Computed values

Formula & Symmetry & System & Method & Remark & Result \\
\hline
Ru$_{2}$CoSn & Pm$\bar{3}$m, No. 221 & - & r²SCAN & doubtful: it includes the strain energy of another functional's geometry & ΔE$_{f}$ 0.14 eV atom⁻¹ \\
tellurium & Pm$\bar{3}$m, No. 221 & initialized in the C2/m phase & LDA & - & N(E) within ~0.2 eV of E$_{F}$ 0.536 states/eV per atom; average Fermi velocity 16.42 10⁵ m/s \\